DFT results

In2MoO6 in P4_2/mnm, molybdenum-on-indium antisite (Mo_In) by r2SCAN with HSE06 band edges (remark: further charges may be stable; Its formation energy is below zero at every Fermi level, so either the crystal takes up this defect in bulk, or a competing phase that would limit it isn't listed) => free-to-bound emission linewidth at 300 K (hole capture in charge state +2) 0.56 eV
CaZnOS in P6_3mc, nitrogen-on-oxygen substitution (N_O) by r2SCAN with HSE06 band edges => emission FWHM at 300 K for electron capture in charge state 0 0.47 eV